Computed values

rhombohedral CuCo3O4 [R-3m] was studied in r2SCAN+U, where its shear modulus G equals 46 GPa and its Young's modulus E equals 126 GPa. Within r2SCAN+rVV10, the (11-20) surface of K2Hg3Sn2 [R-3m] is found to have a surface energy of 0.29 J/m2. monoclinic BiPtRhIrO6 [P2/m] was studied in a learned potential, quasi-harmonic to first order, on a structure that the potential relaxed and DFT didn't, where its orientationally averaged coefficient of linear thermal expansion α at 300 K from a machine-learned interatomic potential equals 5.2 10⁻⁶/K, its average coefficient of linear thermal expansion between 300 and 1000 K from a machine-learned interatomic potential equals 6.5 10⁻⁶/K, its Grüneisen parameter γ at 300 K (MLIP) equals 1.31 and its thermal pressure coefficient at 300 K from a machine-learning potential equals 3.39 MPa/K. Within r2SCAN+U, rhombohedral FeMoF6 [R-3] is found to have a mass density of 4.17 g cm⁻³ and an E_compound − E_competing phases of -7 meV/atom. rhombohedral Fe4PS7 [R3] was studied in r²SCAN, where its ΔH_f equals -0.46 eV atom⁻¹. Within LDA, trigonal Th3SeS2 [P-3m1] is found to have a net spin moment of 0.00 μB/atom. Ba3FeTiN4 [P4/nmm] was studied in r²SCAN (remark: the magnetic order is undecided), where its net spin moment equals 0.00 μB/atom. Within r²SCAN, tetragonal Ba2CuSe3 [P4/nmm] is found to have a mass density of 5.43 g cm⁻³, an E_compound − E_competing phases of 3 meV/atom, a cohesive energy (E_coh) of 4.26 eV atom⁻¹ and a total DOS at the Fermi energy of 0.24 per eV per atom. triclinic Cu3O4 [P-1] was studied in r2SCAN+rVV10, where its mass density equals 5.57 g cm⁻³, its cohesive energy (E_coh) equals 4.03 eV atom⁻¹ and its total DOS at the Fermi energy equals 0.143 per eV per atom. Within r²SCAN, hexagonal TiNbMn3Al [P6_3mc] is found to have a net spin moment of 0.00 μB/atom. Within r2SCAN+DMFT at 600 K with a fixed double counting, paramagnetic, tetragonal Ca3LaFe4Si4 [P4mm] (double counting: fixed, bands: r2scan, kelvin: 600) is found to have a paramagnetic DMFT band gap of 0.0 eV, a largest long-lived local moment along one axis in paramagnetic DMFT of 0.58 μ_B and a largest single-axis instantaneous local moment from dynamical mean-field theory of 1.83 μ_B. MgNiGe3As4 [C2/m] was studied in r2SCAN+rVV10, where its mass density equals 5.45 g cm⁻³, its E_compound − E_competing phases equals 87 meV/atom, its cohesive energy (E_coh) equals 3.64 eV atom⁻¹ and its total DOS at the Fermi energy equals 0.21 per eV per atom. Cs4AsS5 [C2/m] was studied in HSE06, where its calculated band-gap energy equals 2.48 eV. Within r2SCAN+D4, monoclinic Nb2O3I4 [C2/c] is found to have a V/N of 28.2 Å³ per atom. Within HSE06, P3N5 [Pnnm] is found to have a calculated lowest direct bandgap of 3.64 eV. Within r2SCAN+D4, As2TeSe2 [P21/c] is found to have a ΔH_f of -0.10 eV atom⁻¹.